Calculated properties

optB88-vdW predicts that the (001) surface of tin germanide (SnGe2) (space group Imma) (slab thickness 12.0 Å, H-passivated) (remark: doubtful: it includes the strain energy of another functional's geometry) has a surface energy γ relative to the bulk crystal and gas-phase H2 of 0.750 J/m².

optB88-vdW predicts that intermetallic Mg5Zr4 (space group I4/mmm) has a calculated band gap Eg of 0.00 eV.